Computed values

* orthorhombic calcium plumbate [#55]: DFT-r2SCAN ΔH_f -2.4 eV atom⁻¹